DFT results

| formula | system | functional | remark | 2D stress along the metal-oxygen chain axis (positive if tensile) [N/m] | 2D stress along the halogen-bridged axis (positive if tensile) [N/m] |
|---|---|---|---|---|---|
| 2D NbOI$_2$ (monolayer, NbOI$_2$ prototype) | under -1% biaxial strain, relaxed from a polar initial structure | r2SCAN+rVV10 | not checked against measurements | -1.12 | -0.81 |